DFT results

According to HSE06, a (001) slab of tetragonal HgZnS2 (P-4m2) (top layer a half layer of Hg, then S, from the bulk band edges) has an ionization energy of 5.9 eV.
At the HSE06 level, a (010) slab of orthorhombic Ag2FeSnSe4 (Pmn2_1) (top layer 2 Se, then 2 Ag, from the bulk band edges) shows an ionization energy of 5.6 eV.
According to r2SCAN+U, a (010) slab of triclinic SnVO(PO4) (P-1) (top layer a half layer of O, then V, from the bulk band edges) has an ionization energy of 5.5 eV.
At the HSE06 level, the (10-10) surface of LiMg4Ru2H13 (P63/mmc) (ending in half a plane of Mg4H6 over 4 H, from the bulk band edges) shows an ionization energy of 6.0 eV.